AgAl3 (space group P-6m2), (11-20) surface, 13.0 Å film | PBEsol | mean distance to the nearest neighbour: 2.743 Å | distance between the film's outermost nuclei: 11.42 Å | shortest distance between two atoms: 2.693 Å